DFT results

crystal, space group, system, method, result
α-gallium(III) oxide, R-3c, -, G0W0@r2SCAN (with r2SCAN's spin-orbit coupling added), calculated direct QP gap (G₀W₀+SOC) 5.49 eV; calculated energy of the minimum direct gap above Eg in G₀W₀ with SO coupling 0.26 eV
CaSiO3, P21/c, (10-2) surface, r²SCAN, semilocal ionization energy 6.48 eV; CBM depth below vacuum (semi-local functional) 0.77 eV